the gas-phase dissociation ZrCl2(OiPr) → ZrCl2 + OiPr was studied in B2GP-PLYP-D3(BJ)//ωB97X-D3(BJ) (remark: not checked against measurements), where its bond dissociation energy at 0 K equals 5.48 eV.
Within PBE0-D3(BJ)//ωB97X-D3(BJ), the gas-phase dissociative ionization e⁻ + IMe → C4H5N2⁺ (SMILES C[N+]1=[C-][N]C=C1) + CH3 + 2 e⁻ (parent molecule: 1,3-dimethylimidazol-2-ylidene) is found to have a thermochemical threshold energy at 0 K of 11.61 eV.